[transition-state theory on optB88-vdW//r2SCAN+rVV10] a-HfO2 slab with 6.7 surface OH per nm², tris(cyclopentadienyl)lanthanum adsorbed on a full inhibitor layer of butanethiol (bound by BuSH + OH* → C4H9S* + H2O; 3.3 per nm²), A = 1.19 nm² per cell (remark: not checked against measurements; one patch of a glass that a learned potential made; with estimated vibrations): Arrhenius activation energy of molecular desorption (250 °C) = 1.36 eV, log10 of the rate constant of molecular desorption in s⁻¹ (150 °C) = 2.9, log10 of the rate constant of molecular desorption in s⁻¹ (250 °C) = 6.0, log10 of the rate constant of molecular desorption in s⁻¹ (350 °C) = 8.1